Within r²SCAN, Rh2Al3 in P-3m1 is found to have an elastic constant C33 of 293.0 GPa, an elastic constant C44 of 47.60 GPa, a Poisson's ratio (Hill average) of 0.336, a longitudinal speed of sound in a polycrystal of 6.221 km/s, a transverse speed of sound in a polycrystal of 3.089 km/s and an elastic Debye temperature of 416.0 K.
Within PBEsol, Lu₄AuCu₂Ga in R3̄m is found to have an elastic constant C33 of 155.0 GPa, an elastic constant C44 of 36.12 GPa, a Poisson's ratio (Hill average) of 0.313, a longitudinal speed of sound in a polycrystal of 3.519 km/s, a transverse speed of sound in a polycrystal of 1.836 km/s and an elastic Debye temperature of 226.2 K.
InPd₆Te in P4/mmm was studied in PBEsol, where its elastic constant C33 equals 215.5 GPa, its elastic constant C44 equals 62.96 GPa, its Poisson's ratio (Hill average) equals 0.363, its longitudinal speed of sound in a polycrystal equals 4.534 km/s, its transverse speed of sound in a polycrystal equals 2.103 km/s and its elastic Debye temperature equals 280.5 K.
ordered BaMg₀.₇₅Zn₀.₂₅ in P4/mmm was studied in PBEsol, where its elastic constant C33 equals 27.96 GPa, its elastic constant C44 equals 19.34 GPa, its Poisson's ratio (Hill average) equals 0.230, its longitudinal speed of sound in a polycrystal equals 3.058 km/s, its transverse speed of sound in a polycrystal equals 1.811 km/s and its elastic Debye temperature equals 179.1 K.
RbCrSe2 in R-3m was studied in WC, where its elastic constant C33 equals 85.80 GPa, its elastic constant C44 equals 29.94 GPa, its largest spin moment on one atom equals 2.817 μB, its magnetocrystalline anisotropy (positive for an easy axis) equals 0.011 meV/atom, its magnetocrystalline anisotropy per volume (positive for an easy axis) equals 0.077 MJ/m³ and its orbital moment of the most magnetic element equals -0.002 μB.
Ti₅IrGa₂ in I4/mmm was studied in HSE06, where its elastic constant C33 equals 196.3 GPa, its elastic constant C44 equals 101.2 GPa, its Poisson's ratio (Hill average) equals 0.293, its longitudinal speed of sound in a polycrystal equals 5.752 km/s, its transverse speed of sound in a polycrystal equals 3.111 km/s and its elastic Debye temperature equals 415.7 K.
TaSnSe₂ in P6₃/mmc was studied in r²SCAN, where its elastic constant C33 equals 167.1 GPa, its elastic constant C44 equals 9.85 GPa and its Poisson's ratio (Hill average) equals 0.312.
V2GaB in P63/mmc was studied in HSE06, where its elastic constant C33 equals 302.7 GPa, its elastic constant C44 equals 143.4 GPa, its Poisson's ratio (Hill average) equals 0.235, its longitudinal speed of sound in a polycrystal equals 7.280 km/s, its transverse speed of sound in a polycrystal equals 4.284 km/s and its elastic Debye temperature equals 614.7 K.
SrBi₄O₆Br₂ in I4/mmm was studied in rVV10, where its elastic constant C33 equals 40.23 GPa, its elastic constant C44 equals 19.83 GPa and its Poisson's ratio (Hill average) equals 0.261.
Within r²SCAN, Ru₂Cu₃PtAl₆ in P4/mmm is found to have an elastic constant C33 of 214.8 GPa, an elastic constant C44 of 107.5 GPa, a Poisson's ratio (Hill average) of 0.304, a longitudinal speed of sound in a polycrystal of 5.902 km/s, a transverse speed of sound in a polycrystal of 3.132 km/s and an elastic Debye temperature of 439.5 K.
aluminium monoselenide in P6₃mc was studied in r2SCAN+D3(BJ), where its elastic constant C33 equals 32.50 GPa, its elastic constant C44 equals 7.92 GPa and its Poisson's ratio (Hill average) equals 0.249.
KTcCl₆ in R3̄m was studied in PBEsol, where its elastic constant C33 equals 35.23 GPa, its elastic constant C44 equals 7.27 GPa, its Poisson's ratio (Hill average) equals 0.381, its longitudinal speed of sound in a polycrystal equals 2.715 km/s, its transverse speed of sound in a polycrystal equals 1.190 km/s and its elastic Debye temperature equals 136.8 K.
Within HSE06, SrTa2O6 in P4/mmm is found to have an elastic constant C33 of 444.9 GPa, an elastic constant C44 of 62.74 GPa, a Poisson's ratio (Hill average) of 0.297, a longitudinal speed of sound in a polycrystal of 7.002 km/s, a transverse speed of sound in a polycrystal of 3.762 km/s and an elastic Debye temperature of 523.3 K.
YFe₂C₂ in I4/mmm (in the unit cell of LaFe₂C₂) was studied in r²SCAN, where its elastic constant C33 equals 160.2 GPa, its elastic constant C44 equals 17.65 GPa, its Poisson's ratio (Hill average) equals 0.288, its longitudinal speed of sound in a polycrystal equals 5.314 km/s, its transverse speed of sound in a polycrystal equals 2.900 km/s and its elastic Debye temperature equals 416.9 K.
Sr₂TeCl₂ in R3̄m (in the unit cell of Sr₂TeBr₂) was studied in HSE06+D3, where its elastic constant C33 equals 1.74 GPa, its elastic constant C44 equals 0.61 GPa and its Poisson's ratio (Hill average) equals 0.194.
Within HSE06, calcium metatantalate in P4/mmm is found to have an elastic constant C33 of 482.1 GPa, an elastic constant C44 of 60.18 GPa, a Poisson's ratio (Hill average) of 0.300, a longitudinal speed of sound in a polycrystal of 7.252 km/s, a transverse speed of sound in a polycrystal of 3.875 km/s and an elastic Debye temperature of 542.9 K.